DFT results

Q: What does r²SCAN give for Ba2PdZn4Si3 in P-4m2?
A: The D$_{calc}$ is 5.88 g/cc.

Q: What does r2SCAN shifted to the HSE06 gap give for orthorhombic Sr$_2$BN$_2$F in Pnma?
A: The refractive index n$_a$ at 589 nm is 1.89, the real part of the refractive index for E ∥ b at 589 nm is 1.80 and the refractive index at 589 nm for light polarized along c is 1.98.

Task: estimate the r2SCAN+rVV10 result for orthorhombic tellurium dioxide (TeO$_2$) in Pnma.
Answer: average partial charge on tellurium by Bader partitioning 2.41 e and average partial charge on oxygen by Bader partitioning -1.21 e

Q: What does r²SCAN give for tetragonal YPtAl$_5$ in P4/mmm?
A: The number of electrons in occupied 4d states per Y atom is 2.7, the centre of gravity of the occupied Y 4d states with respect to the Fermi energy is -2.83 eV, the number of electrons in occupied 5d states per Pt atom is 9.0, the centre of gravity of the occupied Pt 5d states with respect to the Fermi energy is -5.20 eV, the number of electrons in occupied 3p states per Al atom is 2.1 and the centre of gravity of the occupied Al 3p states with respect to the Fermi energy is -3.83 eV.

Q: What does r²SCAN give for Ti6ZnSn in P-6m2?
A: The average volume of titanium atoms by Bader partitioning is 14.7 Å^3, the average volume of zinc atoms by Bader partitioning is 20.8 Å^3 and the average volume of tin atoms by Bader partitioning is 28.1 Å^3.

Task: estimate the r²SCAN result for Li2CrHf2S6 in C2/m.
Answer: electron effective mass along b 0.54 m_e, m$_e$* at 9° from [101] 0.96 m_e and m$_e$* at 7° from [10$\bar{1}$] 2.8 m_e

Task: estimate the r²SCAN result for tetragonal Y$_4$CoAg$_3$ in P4/mmm.
Answer: plasma energy ħω_p 4.49 eV, root-mean-square Fermi velocity 5.23 ×10⁵ m/s, electrical resistivity times electron MFP 13.5 ×10⁻¹⁶ Ω m², lowest plasma frequency ω$_p$ 4.15 eV, Drude plasma energy (maximum over directions) 4.64 eV and ρλ along the most favorable axis 12.5 ×10⁻¹⁶ Ω m²

Task: estimate the r²SCAN result for orthorhombic Ca$_2$Pd$_2$Ge$_3$ in Cmcm.
Answer: worst-axis resistivity scaling figure of merit ρ$_0$ × λ 49.5 ×10⁻¹⁶ Ω m²